NbTaBi2O8 (No. 6), +3% uniaxial deformation along [100], cell otherwise fixed by GGA-PBEsol => energy relative to the unstrained cell 1.801 meV/atom, uniaxial stress, positive in tension 1.699 GPa
In2TaScAs2 (No. 22), +2.25% equibiaxial strain in (001) by SevenNet-l3i5 (machine-learned potential) => energy relative to the unstrained cell 8.867 meV/atom, mean in-plane stress, positive in tension 3.100 GPa